Computed values

ZnPb3S4 (space group C2/m) / r²SCAN (remark: doubtful: it relaxed to a cell whose proportions differ from the given one's by over 8%) / bulk modulus 27 GPa